DFT results

Within DFT (PBEsol), V5MnRu4 [#123] is found to have an enthalpy of formation of -0.2 eV/atom.
Li2CN2 [I4/mmm] was studied in DFT (r2SCAN), where its enthalpy of formation equals -0.8 eV/atom.